First-principles data

Within GGA-PBEsol, orthorhombic Mg₃Hf₃NiPd₅ (No. 35) (under 16 GPa) is found to have a density of states within about 0.4 eV of the Fermi level of 0.648 states/eV per atom.